First-principles data

We ran DFT (PBEsol) on Cu3Au-type PtCu3 and found that its average DOS within approximately ±0.4 eV of the Fermi level is 0.501 states/eV per atom.